First-principles data

* CdZnTe2 (R3m): PBE energy difference ΔE with respect to the P-4m2 phase 7.23 meV atom⁻¹